Computed values

## Ge–Ge bond cleavage in GeH₂(GeH₃)-GeH₃ (Ge cluster model) by H2O, assisted by NH₃, in aqueous solution, 3 further explicit waters, etchant at 1 mol/L, direct path with no adduct
ωB97M-V/SMD//B3LYP-D4 results
remark: this method missed its lab check; no saddle was found, so a constrained structure stands in for it
electronic energy of the first transition state relative to the separated reactants (Ge-O forms, Ge-Ge breaks and H transfer): 70.9 kJ/mol

## aqueous cleavage of the Si-P bond of SiH2(OH)-PH2 (a cluster model of phosphorus-doped silicon) by HF2⁻, 3 further explicit waters, etchant at 1 mol/L, associative path
ωB97M-V/SMD//B3LYP-D4 results
remark: this method missed its lab check; no saddle was found, so a constrained structure stands in for it
electronic energy of the first transition state (Si-F bond formation) relative to the separated reactants: -0.9 kJ/mol